## interstitial H in amorphous In-Ga-Zn-O with an In:Ga:Zn atomic ratio of 1:3:2, independent structural model 1 with 168 atoms
DD-PBE0 + transition-state theory with r2SCAN prefactors results
remark: a learned potential made the glass; the activation energy is too high, to judge by measurements
log10 D$_0$ (cm²/s), q = +1, 100–400 °C: -1.3